Computed values

| compound | symmetry | system | theory | remark | highest optical phonon frequency at Γ [1/cm] |
|---|---|---|---|---|---|
| C11H12FAtN4O3 | P1 | - | rVV10 | doubtful: the cell isn't fully relaxed; without LO-TO splitting | 3545 |
| W-Ir-Pt-Ni compound W2IrPtNi2 | P4mm | - | HSE06 | without LO-TO splitting | 256 |
| Ti-Ta-Sn compound Ti3TaSn2 | P-3m1 | - | PBEsol | without LO-TO splitting | 276 |
| Ca-La-Ag compound CaLa2Ag6 | P6/mmm | - | PBEsol | without LO-TO splitting | 167 |
| InSbSe2 | P4/mmm | - | GAM | without LO-TO splitting | 113 |
| La-Ni-Sn compound La9Ni2Sn3 | P-3m1 | - | PET-OMat-S (machine-learned potential) | without LO-TO splitting | 177 |
| C18H12N6NiS4 | P-1 | external pressure of 3 GPa | r2SCAN+D3(BJ) | without LO-TO splitting | 3391 |
| Rb4HgP2 (rubidium mercury phosphide) | R-3m | - | PBEsol | without LO-TO splitting | 322 |
| Nb4Si3 | I4/mmm | - | PET-OMat-S (machine-learned potential) | without LO-TO splitting | 329 |
| Fe3Mn | P2/m | - | PET-OMat-S (machine-learned potential) | without LO-TO splitting | 313 |
| HfTi2B4 (hafnium titanium boride) | Immm | - | HSE06 | without LO-TO splitting | 808 |
| Pb2CdSnSe4 | R-3m | - | SevenNet-l3i5 (machine-learned potential) | without LO-TO splitting | 161 |
| Ba2Mg6SnSi2 | Cm | - | SevenNet-l3i5 (machine-learned potential) | without LO-TO splitting | 250 |
| C38H40Cl6N6O2S2 | P-1 | - | r2SCAN+D3(BJ) | doubtful: the cell isn't fully relaxed; without LO-TO splitting | 3195 |
| Sc2InO (scandium indium oxide) | R-3m | - | PBEsol | without LO-TO splitting | 442 |
| GaAl2PAs2 | Imm2 | (100) in-plane biaxial strain of -3% | PBEsol | without LO-TO splitting | 454 |